Computed values

- Cu6STeCl2 in #5: PET-OMat-S (machine-learned potential) lowest optical phonon at the zone centre (negative if imaginary) 18.22 cm⁻¹
- cubic Laves phase LuAl2: GGA-PBEsol lowest optical phonon at the zone centre (negative if imaginary) 128.4 cm⁻¹
- CaGa2Se4 in I-4: PET-OMAD-S (machine-learned potential) lowest optical phonon at the zone centre (negative if imaginary) 72.50 cm⁻¹
- Ti2NbTa2Si5 in #160: PET-OMAD-S (machine-learned potential) lowest optical phonon at the zone centre (negative if imaginary) 76.58 cm⁻¹
- HfTi5C2N2 in C2: GFN1-xTB (tight binding) lowest optical phonon at the zone centre (negative if imaginary) 109.9 cm⁻¹
- LaScAl2O6 in #155: GGA-PBE lowest optical phonon at the zone centre (negative if imaginary) -200.9 cm⁻¹, mean electronic relative permittivity 4.689, long-wavelength refractive index (mean over directions) 2.165, birefringence (extraordinary less ordinary index) -0.046
- ordered Cd2Ge0.5Si0.5O4 in #156: SevenNet-l3i5 (machine-learned potential) lowest optical phonon at the zone centre (negative if imaginary) 27.42 cm⁻¹
- TaPd3 in Pm-3m: PET-OMat-S (machine-learned potential) lowest optical phonon at the zone centre (negative if imaginary) 96.17 cm⁻¹
- ordered InTe0.5Se0.25S0.25 in #156: SevenNet-l3i5+D3(BJ) (machine-learned potential) lowest optical phonon at the zone centre (negative if imaginary) 16.40 cm⁻¹
- Au4OS in #215: r²SCAN lowest optical phonon at the zone centre (negative if imaginary) 41.34 cm⁻¹
- AlBP2 in P-4m2: GGA-PBE lowest optical phonon at the zone centre (negative if imaginary) 195.5 cm⁻¹
- Ni3SO6 in #146, lattice parameters set to Ni3SeO6 values: GGA-PBEsol lowest optical phonon at the zone centre (negative if imaginary) 112.6 cm⁻¹
- MgZnCl4 in C2/m, +1.6% biaxial strain in the (100) plane, other dimensions held: MACE-MPA-0+D3(BJ) (machine-learned potential) lowest optical phonon at the zone centre (negative if imaginary) 85.35 cm⁻¹
- InCu7O4 in #12, -1% equibiaxial strain in (001): GGA-PBEsol lowest optical phonon at the zone centre (negative if imaginary) 32.79 cm⁻¹
- ZrSi5C5Sn in #8: MACE-MPA-0 (machine-learned potential) lowest optical phonon at the zone centre (negative if imaginary) 73.40 cm⁻¹
- Th2Pd in #140, lattice parameters set to Th2Cu values: GGA-PBEsol lowest optical phonon at the zone centre (negative if imaginary) 67.49 cm⁻¹
- Pt7Si4 in #44: PET-OMat-S (machine-learned potential) lowest optical phonon at the zone centre (negative if imaginary) 32.47 cm⁻¹
- CaZrO2S in P4/mmm: GGA-PBEsol lowest optical phonon at the zone centre (negative if imaginary) -226.8 cm⁻¹
- tetragonal iron disilicide, ε_[100] = +0.75%, uniaxial: PET-OMat-S (machine-learned potential) lowest optical phonon at the zone centre (negative if imaginary) 212.8 cm⁻¹
- PtPdNi2 in #139: EAM (force field) lowest optical phonon at the zone centre (negative if imaginary) 113.0 cm⁻¹
- ordered Sr0.5Ca0.5F2 in #166: PET-MAD-S 1.6 (machine-learned potential) lowest optical phonon at the zone centre (negative if imaginary) 109.2 cm⁻¹
- ordered Cr2Ga0.5Al0.5B2 in #65: MACE-MPA-0 (machine-learned potential) lowest optical phonon at the zone centre (negative if imaginary) 141.1 cm⁻¹
- NiHfO3 in R-3: GGA-PBE lowest optical phonon at the zone centre (negative if imaginary) 117.3 cm⁻¹
- 2H β-gallium selenide, +0.8% equibiaxial strain in (0001): PET-MAD-S 1.6+D3(BJ) (machine-learned potential) lowest optical phonon at the zone centre (negative if imaginary) 18.73 cm⁻¹